Simulation summary

DFT (PBEsol) run on bromine volume diffusion in crystalline fcc rhodium (remark: the same calculation in r2SCAN missed its lab check) finished: excess energy of Br on a substitutional site over the most favorable Br configuration there = 0.00 eV, energy of the Br_Rh–V_Rh pair relative to the most stable Br state there = 1.06 eV